DFT results

## Ga3SSe2 [Immm]
PET-MAD-S 1.6 (machine-learned potential) results
incompressibility: 66 GPa

## AsCrCu5 [P4/mmm]
PET-OMat-S (machine-learned potential) results
remark: not the ground state; doubtful: it relaxed to a cell whose proportions differ from the given one's by over 8%
incompressibility: 105 GPa